First-principles data

a free-standing (001) film of 6 cation layers cut from tetragonal (P42/nmc) ZrO2, indexed on a 3.6 × 3.6 × 5.2 Å cell, 2×1 cell, bare / r2SCAN+rVV10 (remark: not checked against measurements; the k-mesh can miss a band edge) / ionization energy averaged over both surfaces: 7.60 eV / depth of the conduction band minimum below the vacuum level, averaged over both faces: 3.69 eV / calculated VBM–CBM gap (counting any surface states): 3.92 eV
the reaction SiH2I* → SiHI* + H* on Si-terminated TaSi2(10-12) / harmonic transition-state theory on optB88-vdW//rev-vdW-DF2 (remark: the same calculation in rev-vdW-DF2 missed its lab check on barriers) / decadic logarithm of the forward rate coefficient in s⁻¹ at 200 °C: 11.2 / decadic logarithm of the forward rate coefficient in s⁻¹ at 300 °C: 11.5 / decadic logarithm of the forward rate coefficient in s⁻¹ at 400 °C: 11.8 / log10 of the reverse rate constant in s⁻¹ at 300 °C, per site at unit coverages: 9.6
bare (100) face of TiN, reaction [C2H3O2]* + Mo(cht)(CO)3 → [C2H3O2]Mo(cht)(CO)2* + CO (Mo(cht)(CO)3 = tricarbonyl(cycloheptatriene)molybdenum) at a full inhibitor layer of acetic acid (bound by AcOH → C2H3O2* + ½ H2; 5.6 per nm²), less one molecule per cell,, 1.78 nm² cell, gas at 10 Pa / transition-state theory on rev-vdW-DF2//r2SCAN+rVV10 (remark: not checked against measurements; a spectator ligand has slipped on or left its metal; an unconfirmed saddle; with estimated vibrations) / common logarithm of the forward reaction rate coefficient (per second, from the adsorbed state) at 250 °C: -12.3
WO2Br* dissociation to WOBr* + O* at the (110) surface of tungsten / r2SCAN+rVV10//rev-vdW-DF2 (remark: the same calculation in rev-vdW-DF2 missed its lab check) / activation barrier relative to the adsorbed reactant: 0.13 eV
zinc-blende GeSi in F-43m, Na on Ge's site / HSE06 (remark: a further charge may be stable) / most positive stable charge: 0.00 e / lowest stable charge state: -2 e
MgAlSi in Pnma / r2SCAN + Boltzmann transport (remark: this method missed its lab check) / electron-phonon resistivity at 295 K along [100]: 35.4 uOhm cm / b-axis phonon-limited resistivity at 295 K: 8.09 uOhm cm / phonon-limited electrical resistivity along c at 295 K: 10.6 uOhm cm / orientationally averaged phonon-limited resistivity at 295 K: 12.2 uOhm cm
a free-standing (010) film of 6 cation layers cut from polar orthorhombic (Pca21) Hf0.5Zr0.5O2, polar axis c, Hf and Zr in alternate planes, with 1 × (O replaced by NH) on each face per 27 Å² cell / HSE06 on r2SCAN+rVV10 geometries (remark: not checked against measurements; sensitive to the arrangement of H) / absolute value of the vacuum-level discontinuity across the film: 0.03 eV / IE shift vs. bare film (from bulk Ev, avg. of both faces): -0.86 eV
gas-phase reaction Te(SiH3)Cl → TeCl + SiH3 / PBE0-D3(BJ) (remark: spin-orbit coupling is treated only roughly) / reaction enthalpy for bond cleavage at 298 K: 243.4 kJ mol⁻¹ / entropy of reaction, ΔS_rxn (T = 298 K, P = 1 bar): 138 J/(mol K)
bixbyite Y2O3, oxygen–silicon complex (O_i–Si_Y), charge -1, on the Y site with 6 O at 2.25 to 2.33 Å, atom: O with 1 Si at 1.63 Å and 3 Y at 2.28 to 2.30 Å, part of the defect / r2SCAN ΔSCF (remark: such values missed their lab check) / O 1s binding energy shift with respect to the pristine bulk: 0.62 eV / initial-state term of ΔEB(O 1s) (defective minus perfect crystal): -0.09 eV / final-state relaxation contribution to the O 1s BE shift from the perfect-lattice value: 0.71 eV
gas-phase protolysis Ru(EtCp)2 + N2H4 → Ru(NH2NH)(EtCp) + EtCpH, EtCpH: 1-ethylcyclopentadiene / ωB97X-D3(BJ) / 298 K reaction entropy at 1 bar: 44.7 J/(mol K) / ZPE correction to ΔH_rxn: -6.2 kJ mol⁻¹
gas-phase reaction ZnH(OMe) → Zn + MeOH / transition-state theory on ωB97M(2)//PBE0-D3(BJ) (remark: not checked against measurements) / base-10 logarithm of the high-pressure limiting rate constant (in s⁻¹) at 200 °C: -15.6 / base-10 logarithm of the high-pressure limiting rate constant (in s⁻¹) at 300 °C: -10.5 / base-10 logarithm of the high-pressure limiting rate constant (in s⁻¹) at 400 °C: -6.8
antifluorite Rh2As, r2SCAN structure / r²SCAN / ρ₀λ figure of merit in the constant-mean-free-path approximation: 10.3 ×10⁻¹⁶ Ω m²
aqueous [Ru(C2HO4)(H2O)5]²⁺, octahedral, doublet, ligand bound by 1 carboxyl O, protonated at carboxyl O; ligand, in any protonation state: oxalate / B3LYP-D4/C-PCM with no outer waters / largest harmonic vibrational wave number ν̃: 3781 cm^-1
wurtzite ZnO, calcium at the zinc position, neutral, 1e20 defects/cm³, 300 K, relaxation-time approximation / r2SCAN + T-matrix and Boltzmann transport (remark: this method missed its lab check) / ν at 50% cumulative κL: 2.2 THz / phonon mean free path at 50% cumulative thermal conductivity: 84 nm
amorphous Ga-Zn oxide (Ga:Zn = 1:5), O atom (bonded to 4 Zn; 3.13 Å from the defect) at an O vacancy (charge +2; the missing O was bonded to 4 Zn; nearest metals Zn at 1.9 Å, Zn at 2.4 Å, Zn at 2.7 Å, Zn at 2.8 Å and Ga at 3.1 Å) / r²SCAN (remark: such values missed their lab check; a learned potential made the glass; includes a lasting rearrangement of the glass) / nuclear quadrupole coupling constant C_Q of ¹⁷O: -2.36 MHz / electric field gradient asymmetry parameter: 0.78
the reaction SiH2N(C(CH3)(NCH(CH3)2))(CH(CH3)2)* → iPr-amd* + SiH2* on Ni/Si-terminated NiSi(111), iPr-amd: N,N'-diisopropylacetamidinate / harmonic transition-state theory on RPBE//rev-vdW-DF2 / decadic logarithm of the forward rate coefficient in s⁻¹ at 200 °C: 3.4 / decadic logarithm of the forward rate coefficient in s⁻¹ at 300 °C: 5.0 / decadic logarithm of the forward rate coefficient in s⁻¹ at 400 °C: 6.1 / log10 of the reverse rate constant in s⁻¹ at 300 °C, per site at unit coverages: 2.8
substitutional Ga on the S site in freestanding 2H-MoS2 monolayer / rev-vdW-DF2 / stable charge state at midgap Fermi level: 0.00 e
gaseous InCl(NH2)2, name: diamidochloroindium / CCSD(T)//ωB97X-D3(BJ) (remark: not checked against measurements) / vertical IP: 9.63 eV / adiabatic IP: 8.97 eV / vertical electron affinity: 0.23 eV / EA_ad: 1.10 eV / VDE of the anion: 2.20 eV
reaction RuI* → Ru* + I* on Ru/Si-terminated CsCl-type RuSi(110) / harmonic transition-state theory on r2SCAN+rVV10//rev-vdW-DF2 (remark: the same calculation in rev-vdW-DF2 missed its lab check on barriers) / decadic logarithm of the forward rate coefficient in s⁻¹ at 200 °C: 6.8 / decadic logarithm of the forward rate coefficient in s⁻¹ at 300 °C: 7.8 / decadic logarithm of the forward rate coefficient in s⁻¹ at 400 °C: 8.5 / log10 of the reverse rate constant in s⁻¹ at 300 °C, per site at unit coverages: 10.7
Ru (0001), bare, reaction Hf(NEtMe)4 → C12H31HfN4* + H* (by C-H scission; Hf(NEtMe)4 = tetrakis(ethylmethylamido)hafnium) at a full inhibitor layer of butanal (bound by butanal → C4H7O* + ½ H2; 3.8 per nm²), less one molecule per cell,, 1.57 nm² cell / rev-vdW-DF2//r2SCAN+rVV10 (remark: not checked against measurements; the inhibitors move aside, over an unknown barrier) / transition-state level, with the zero of energy at the separated reactants: -0.01 eV / activation energy from the adsorbed state: 0.96 eV / transition-state destabilization by the inhibitor (positive if raised), inhibited minus uninhibited surface at their respective best sites: 2.70 eV / energy of the adsorbed products relative to the separated reactants: -0.90 eV
amorphous In-Ga-Zn oxide (In:Ga:Zn = 1:3:2), Ga atom (bonded to 4 O; 2.91 Å from the defect) at interstitial H (charge +1; as a hydroxyl; nearest metals Ga at 2.5 Å, In at 2.6 Å, Zn at 2.7 Å, Ga at 2.9 Å and Ga at 3.3 Å) / HSE06 on r2SCAN geometries (remark: such values missed their lab check; a learned potential made the glass) / nuclear quadrupole coupling constant C_Q of ⁷¹Ga: 11.4 MHz
surface reaction Mo(C6H6)(ads) → Mo(ads) + C6H6(ads) on Mo(110) (O precoverage 10.7 nm⁻²), 1.12 nm² cell / r2SCAN+rVV10//rev-vdW-DF2 (remark: the same calculation in rev-vdW-DF2 missed its lab check on clean surfaces' barriers; the layer rearranges into a higher form than its reference, and a lower one may exist; the layer has a lower arrangement that the search missed; only an estimate, as no saddle converged) / reverse Ea relative to isolated adsorbed products: 1.46 eV
aqueous cleavage of the Si-O bond of SiH2(SiH3)-OH (a cluster model of silicon) by F⁻, 3 further explicit waters, etchant at 1 mol/L, associative path / ωB97M-V/SMD//B3LYP-D4 (remark: this method missed its lab check; no saddle was found, so a constrained structure stands in for it) / G_rel of the 1st TS (forming Si–F bond, 25 °C, zero at separated reactants): 46.8 kJ mol⁻¹ / free-energy change from the separated reactants to the second transition state (Si–O bond scission accompanied by hydrogen transfer) at 25 °C: 83.0 kJ mol⁻¹
CCCHCC* dissociation into CHCC* and C2* on the Al-terminated θ-CuAl2(001) surface / r2SCAN+rVV10//rev-vdW-DF2 (remark: the same calculation in rev-vdW-DF2 missed its lab check) / activation barrier relative to the adsorbed reactant: 0.77 eV
dissociative electron capture by gaseous GaOCl to give GaCl⁻ and atomic oxygen / CCSD(T)//ωB97X-D3(BJ) (remark: not checked against measurements) / reaction threshold energy from thermochemistry at 0 K: 2.97 eV
amorphous InGaZnO4 of low density (4.75 g/cm³), Ga atom (bonded to 4 O at 1.81 to 1.92 Å), defect-free, quenched sample 4 / r2SCAN with semicore states (remark: such values missed their lab check; a learned potential made the glass) / nuclear quadrupole coupling constant C_Q of ⁷¹Ga: 34.8 MHz
Tl-atom interstitial in amorphous SiCN:H film material with hydrogen concentration of 39 at.%, charge 0, mean over cells' lowest sites / PBEsol on r2SCAN geometries (remark: not checked against measurements; the glass is a bond-switching model) / solution energy referenced to bulk Tl: 1.65 eV / incorporation energy relative to an isolated Tl atom: -0.73 eV
amorphous indium gallium zinc oxide with an atomic ratio of In:Ga:Zn = 3:1:1, In atom (bonded to 6 O; 3.88 Å from the defect) at an O vacancy (charge +2; the missing O was bonded to 2 In, 1 Ga and 1 Zn; nearest metals Zn at 2.1 Å, In at 2.4 Å, Ga at 2.5 Å, In at 2.7 Å and Zn at 3.3 Å) / LAK on r2SCAN geometries (remark: such values missed their lab check, which had only other elements; a learned potential made the glass; includes a lasting rearrangement of the glass) / C_Q(¹¹⁵In): 127 MHz
Ti(OiPr)4 adsorbed on a free monolayer of h-BN, coverage 0.74 per nm², intact / RPBE-D3//r2SCAN+rVV10 (remark: not checked against measurements) / adsorption energy (negative if bound): -0.87 eV
brookite TiO2 with 2 Gd substituting for Ti and 1 O vacancy per 16 formula units, lowest arrangement found, stress-free / HSE06 on r2SCAN+rVV10 geometries (remark: the same calculation in r2SCAN+rVV10 missed its lab check; the rutile cell is partly reconstructed; the rutile cell can't hold a distortion that may lower it; the brookite cell is partly reconstructed; these methods wrongly put other TiO2 phases below rutile; the brookite cell's phonons weren't tested) / energy relative to rutile: -71.7 meV per formula unit
the gas-phase dissociation Al(vinyl)Cl2 → AlCl2 + C2H3 / ωB97M-V//ωB97X-D3(BJ) (remark: not checked against measurements) / dissociation energy at 0 K: 4.00 eV
the gas-phase reaction HfCp2Cl2 + Si(O)(OSiH3)2 → Hf(OSi(OSiH3)2(cyclo[CHCHCHCHCH]))CpCl2, second reactant: a molecular model of a silanone, which is an Si=O; surface modeled: silica / PBE0-D3(BJ)//ωB97X-D3(BJ) (remark: not checked against measurements) / ΔH‡ (298 K, singlet path, vs. separated reactants): 33.0 kJ mol⁻¹